- GaAl2P2Sb [Imm2]: mBEEF energy of formation -0.48 eV per atom